Calculated properties

Task: estimate the LAK ΔSCF on r²SCAN geometries result for a Zn atom (neighbours O at 2.00, 2.02, 2.08, 2.12 and 2.13 Å; nearest metal In at 3.02 Å) in amorphous phase of In-Ga-Zn-O with 4:1:1 cation stoichiometry (defect-free, quenched sample 7) (remark: not checked against measurements; a learned potential made the glass).
Answer: zinc 2p core-level binding energy minus its mean value in the film without defects -0.34 eV

Q: What does optB88-vdW//rev-vdW-DF2 give for the reaction Mo(CH2CHCH2)Cp(CO)2* → Mo(CH2CHCH2)Cp(CO)* + CO* on Mo(321) precovered with 1.8 (Cp) per nm² (1.67 nm² cell) (remark: the same calculation in rev-vdW-DF2 missed its lab check on clean surfaces' barriers; an adsorbate's ring lies on the surface, and has nearly left its metal; it may split as it lands)?
A: The activation energy (Ea) relative to the adsorbed reactant state is 0.45 eV.

Task: estimate the r2SCAN result for an O atom (bonded to 1 In and 3 Zn; 3.14 Å from the defect) at an O vacancy holding two H (charge 0; as two H on metals; the missing O was bonded to 2 In and 2 Zn; nearest metals Zn at 2.1 Å, Zn at 2.1 Å, In at 2.2 Å, In at 2.8 Å and Zn at 3.2 Å) in amorphous oxide of In and Zn in the atomic ratio 1:5 (remark: not checked against measurements; a learned potential made the glass; with the core hole its sign may differ).
Answer: initial-state ΔBE(O 1s) vs. the O mean in the defect-free film -0.20 eV and initial-state oxygen 1s core-electron binding energy minus that of the same atom without the defect -0.17 eV

Task: estimate the r2SCAN result for vacancy-mediated migration of In in TaN in P-62m, #189 (on Ta's site, paired with a vacancy of Ta).
Answer: Bader atomic charge of indium in the transition-state configuration 1.63 e, magnetic moment of In at the transition state 0 μ_B, V_rel (saddle point) 3.9 Å3 and closest In-N contact in the saddle-point configuration 2.23 Å

Q: What does HSE06 ΔSCF on r²SCAN+rVV10 geometries give for a surface Cu atom (bonded to O, and to N of the adsorbate; 0.4 Å below the adsorbate-free surface's top heavy atom) beside reacted SiH3(NiPr2) (split into C6H16NSi (on Cu and O) and H (on Cu)) on Cu2O(111) (clean surface) (coverage 0.81 per nm²) (remark: its lab check passed, but had no case like this; another termination may be more stable; the surface is metastable, as it has a lower form; includes a rearrangement of the slab; other products may be lower; less sure for a transition metal in a compound)?
A: The copper 2p3/2 core-electron binding energy shift (ΔCEBE) from the same level in the substrate is 0.55 eV.

Q: What does r2SCAN give for an O atom (bonded to 2 In and 1 Ga at 1.79 to 2.23 Å) in amorphous In-Ga oxide (In:Ga = 1:2) (defect-free, quenched sample 4) (remark: such values missed their lab check; a learned potential made the glass)?
A: The ¹⁷O QCC (C_Q) is 5.33 MHz and the EFG asymmetry parameter η is 0.47.

Q: What does DD-RSH-CAM + a hydrogenic model with r²SCAN's band mass give for S on P's site in GaAl3P4 in P-43m (an ordered alloy) (remark: this method missed its lab check)?
A: The (+/0) defect level above the top of the valence band is 2.31 eV and the (+/0) defect level below the bottom of the conduction band is 0.15 eV.

Q: What does r2SCAN give for Zn-site-doped ZnO (P63mc, [V]/([V]+[Zn]) = 6.25%, N_V = 2.6×10²¹ cm⁻³) (periodic array of neutral dopants, at the undoped r2SCAN lattice, no spin-orbit coupling) (remark: not checked against measurements; one dopant per cell can't show mixed charge states)?
A: The ratio of free-electron concentration to dopant concentration is 1.

Task: estimate the r²SCAN+rVV10 result for antipolar orthorhombic (Pbca) Hf0.5Zr0.5O2 with Sr on 3.12% of the cation sites and compensating vacancies on 1.56% of the O sites (clamped to the polar phase's (001) plane at -1% biaxial strain, in its own lowest orientation, one quasi-random Zr16Hf15SrO63 cell).
Answer: average Bader charge of Sr 1.59 e, average Bader charge of Hf 2.72 e, average Bader charge of Zr 2.69 e and average Bader charge of O -1.36 e

Q: What does r2SCAN give for a Zn atom (bonded to 5 O; 2.56 Å from the defect) at interstitial H (charge -1; as H on metal; nearest metals Zn at 1.7 Å, Zn at 1.7 Å, Zn at 2.6 Å, Zn at 2.7 Å and Zn at 3.0 Å) in amorphous In-Ga-Zn oxide (In:Ga:Zn = 2:1:3) (remark: not checked against measurements; a learned potential made the glass; usually not the lowest form at this charge; includes a lasting rearrangement of the glass; without the cell's charged background, about 0.2 eV higher per unit of positive charge; with the core hole its sign may differ)?
A: The initial-state ΔBE(Zn 1s) vs. the Zn mean in the defect-free film is -0.26 eV and the initial-state zinc 1s core-electron binding energy minus that of the same atom without the defect is -0.05 eV.

Q: What does HISS give for an H-occupied O vacancy in amorphous Sn-Zn oxide with Sn:Zn = 2:1 (mean over sites) (remark: a learned potential made the glass; not checked against measurements; some of its traps are shallow in r2SCAN, and may ionise in a larger cell; at some sites another trap is over 1 eV lower)?
A: The (+/-) defect level below the bottom of the conduction band is -0.46 eV and the depth of the ε(+1/-1) transition level below the CBM, after any downhill hop at each charge is -0.65 eV.

Q: What does HSE06 on r²SCAN+rVV10 geometries give for a free-standing (110) film of 6 cation layers cut from tetragonal (P42/nmc) ZrO2 (indexed on a 3.6 × 3.6 × 5.2 Å cell, with 1 HCl taken up on each face per 26 Å² cell) (remark: not checked against measurements; it may have no barrier to the lower form; sensitive to the arrangement of H; only metastable)?
A: The abs. face-to-face vacuum-level offset is 0.14 eV.

Task: estimate the binary-encounter-Bethe (BEB) theory on G0W0 levels//ωB97X-D3(BJ) result for gaseous GaH3(NHMe2) (name: (dimethylamine)trihydridogallium) (remark: not checked against measurements).
Answer: total cross section for ionization by electron impact at 12 eV 0.708 Å², total cross section for ionization by electron impact at 15 eV 1.97 Å², total cross section for ionization by electron impact at 20 eV 4.80 Å², total cross section for ionization by electron impact at 30 eV 8.88 Å², total cross section for ionization by electron impact at 50 eV 12.2 Å² and total cross section for ionization by electron impact at 70 eV 12.9 Å²

Q: What does r2SCAN give for an Au-for-In substitution (Au_In) in bixbyite In2O3 (on the In site with 6 O neighbours at a mean 2.18 Å, net spin 0 μB at charge +2 and 1 μB at charge +1) (remark: one charge is never the lowest (negative U); from an extrapolated curve; such values missed their lab check)?
A: The reorganisation energy λ for q = +1, starting at the q = +2 equilibrium geometry is 1.11 eV and the mean number of phonons emitted (Huang–Rhys factor) on relaxing in charge state +1 from the charge +2 geometry is 28.

Q: What does r²SCAN on r²SCAN+rVV10 geometries give for an F atom (in F5W; bonded to W; F-W 1.89 Å; one of 4 alike) of the adsorbed product of the step WF6 → WF5* + F* on GaAs(110) (clean surface) (coverage 0.74 per nm²) (remark: the product may have lower forms)?
A: The net Bader charge of the fluorine atom in the ground state is -0.66 e and the spread of initial-state F 1s binding-energy shifts over like sites (maximum minus minimum) is 0.42 eV.

Task: estimate the r²SCAN+rVV10//rev-vdW-DF2 result for the reaction Ni(iPr-dad)2* → Ni(CH3CH(CH3)NCHCHNC(CH3)CH3)(iPr-dad)* + H* on Ni/Si-terminated NiSi(111) precovered with 0.6 iPr-dad per nm² (1.54 nm² cell, iPr-dad: 1,4-diisopropyl-1,4-diazabutadiene) (remark: the same calculation in rev-vdW-DF2 missed its lab check on clean surfaces' barriers).
Answer: TS energy shift, covered minus clean surface, gas-referenced 1.34 eV